First-principles data

We ran DFT (r2SCAN) on orthorhombic Mg2HgZnTeSe3 (Pmm2) and found that its mean electron mass is 0.15 electron masses.
When orthorhombic BaSrPb2O6 (Imm2) is calculated with DFT (LDA), the mean electron mass is 0.47 electron masses.
When ZrHfS3Se (P3m1) is calculated with hybrid DFT (HSE06), the mean electron mass is 0.67 electron masses.
When cubic LiTiRuSb (F-43m) is calculated with AM05, the mean electron mass is 0.86 electron masses.
We ran DFT (LDA) on orthorhombic In2Ga3AsP4 (Imm2) and found that its mean electron mass is 0.05 electron masses.
We ran PBEsol+D3(BJ)+U on tetragonal SrCu2SiS4 (I-42m) (remark: doubtful) and found that its mean electron mass is 0.48 electron masses.
We ran DFT (LDA) on monoclinic NaAl2S3I (Cm) and found that its mean electron mass is 0.33 electron masses.
When rhombohedral GeSn2S3Se3 (R3) is calculated with rVV10, the mean electron mass is 0.31 electron masses.